Simulation summary

formula, symmetry, theory, volume [Å³/atom]
Zr2TiS3Se3, Cm, HSE06+D3, 23.5